r2SCAN gives wurtzite ZnO with Ge on 2.08% of the cation sites and compensating vacancies on 2.08% of the cation sites (stress-free, one quasi-random Zn46GeO48 cell) (remark: not checked against measurements) a kt² of 7.8 %.
r2SCAN gives wurtzite ZnO with Li on 4.17% of the cation sites and compensating vacancies on 2.08% of the O sites (stress-free, one quasi-random Zn46Li2O47 cell) (remark: not checked against measurements) a kt² of 8.1 %.
LDA gives w-ZnO:Ca with Ca at 50% of cation sites (zero pressure, one Zn₂₄Ca₂₄O₄₈ SQS) (remark: not checked against measurements) a kt² of 33.0 %.
HSE06 predicts that wz-ZnO with Sc and compensating vacancies on 12.5% and 6.25% of the cation lattice sites, respectively (zero pressure, one Zn₃₉Sc₆O₄₈ SQS) (remark: not checked against measurements) has a kt² of 12.9 %.
r2SCAN+rVV10 gives wurtzite-structure GaN containing 25 at.% calcium and 12.5 at.% niobium relative to total cations (zero pressure, one Ga₃₀Ca₁₂Nb₆N₄₈ SQS) (remark: not checked against measurements; functionals disagree widely) a kt² of 0.4 %.
r2SCAN predicts that w-Zn₀.₆₇Mg₀.₃₃O:Ca with Ca at 16.7% of cation sites (zero pressure, one Zn₂₄Mg₁₆Ca₈O₄₈ SQS) (remark: not checked against measurements) has a kt² of 21.9 %.
r2SCAN gives wurtzite-structure GaN containing 8.33 at.% strontium and 8.33 at.% zirconium relative to total cations (zero pressure, one Ga₄₀Sr₄Zr₄N₄₈ SQS) (remark: not checked against measurements) a kt² of 2.1 %.
HSE06 gives wurtzite-structure ZnO containing 16.7 at.% sodium and 16.7 at.% boron relative to total cations (zero pressure, one Zn₃₂Na₈B₈O₄₈ SQS) (remark: not checked against measurements) a kt² of 11.0 %.